Computed values

With PBEsol, we obtain for Pb6GeSn5 (P3m1) a density of electronic states g(E) within roughly 0.4 eV on either side of the Fermi level of 0.277 states/eV per atom.
Calculations on CSe (P2_13) with vdW-DF-C09 (remark: without LO-TO splitting) yield a highest phonon wavenumber at q = 0 (without LO–TO splitting) of 780 1/cm.